{"compound": "Ti2Co2NiSi4", "space_group": "P3m1", "system": "(11-20) surface, 5.6 Å film", "method": "PBEsol", "surface energy [J/m2]": 1.95}
{"compound": "(001)-oriented Ti3CN2 surface", "space_group": "Immm", "system": "slab thickness = 4.5 Å", "method": "PBEsol", "mean distance to the nearest neighbour [Å]": 2.065, "distance between the film's outermost nuclei [Å]": 2.937, "shortest distance between two atoms [Å]": 2.033}
{"compound": "fluorite-type nickel disilicide", "system": "neutral Ni-on-Si antisite (Ni_Si), cell size N_atoms = 24", "method": "PBE", "density of states within about 0.4 eV of the Fermi level [states/eV per atom]": 0.334}
{"compound": "(11-20)-oriented Hg2ZnS2Se surface", "space_group": "P3m1", "system": "slab thickness = 10.4 Å", "method": "PBE", "surface energy [J/m2]": 0.12}
{"compound": "Sc4AlGa3O12", "space_group": "R3", "method": "SevenNet-l3i5 (machine-learned potential)", "shear modulus (Hill average) [GPa]": 79.64, "Young's modulus (Hill average) [GPa]": 208.9, "highest zone-centre vibration of the computed cell [cm⁻¹]": 677.2}
{"compound": "Mg2CdZnO4", "space_group": "P1", "system": "neutral O vacancy (V_O) (site 6 of 8), relative to the pure elements, supercell of 32 atoms", "method": "PBE", "defect formation energy [eV]": 4.72}
{"compound": "2H-tungsten(IV) selenide", "system": "neutral interstitial H atom (H_i), +0.8% biaxial strain in the (0001) plane, 24-atom supercell", "method": "HSE06", "remark": "doubtful", "net spin moment of the cell [μB]": 0.500, "largest spin moment on one atom [μB]": 0.110}
{"compound": "tetragonal LaOCl", "space_group": "P4/nmm", "system": "(100) surface, 10.3 Å film", "method": "PBE+D3(BJ)", "remark": "doubtful: it includes the strain energy of another functional's geometry", "surface energy [J/m2]": 0.89}
{"compound": "SnGe5", "space_group": "P3m1", "method": "rev-vdW-DF2", "density of states within about 0.2 eV of the Fermi level [states/eV per atom]": 0.068}
{"compound": "rock-salt NbC", "space_group": "Fm-3m", "method": "PBEsol", "lattice constant a [Å]": 4.450, "density [g/cm³]": 7.909, "mean distance to the nearest neighbour [Å]": 2.225, "shortest distance between two atoms [Å]": 2.225, "experimental value": "a = 4.47 Å (fcc, 298 K), density = 7.82 g/cm³ (face-centred cubic)"}
{"compound": "LiCaMg3B3N6", "space_group": "R-3m", "method": "r2SCAN", "remark": "doubtful: the cell and its end members may not have kept one structure", "energy of mixing from LiCa4B3N6 and LiMg4B3N6 in the Im-3m structure [meV/atom]": -27.75}
{"compound": "(10-10)-oriented wurtzite boron monophosphide surface", "system": "slab thickness = 11.1 Å", "method": "PBE", "surface energy [J/m2]": 1.46}
{"compound": "GeSiO4", "space_group": "C2", "method": "PBE", "volume [Å³/atom]": 16.8}
{"compound": "Pd2GaSb", "space_group": "Pmn21", "method": "r2SCAN", "remark": "doubtful: it includes the strain energy of another functional's geometry", "energy of formation [eV/atom]": -0.51}
{"compound": "(0001)-oriented yttrium(III) oxide surface", "space_group": "R-3c", "system": "slab thickness = 5.0 Å", "method": "PBEsol", "electron affinity [eV]": 1.25, "experimental value": "Y2O3 (Ia-3): electron affinity = 1.84 eV"}
{"compound": "VSi2", "system": "(001) film, about 10 Å thick, with Hf for the outermost V", "method": "LDA", "work function [eV]": 3.48}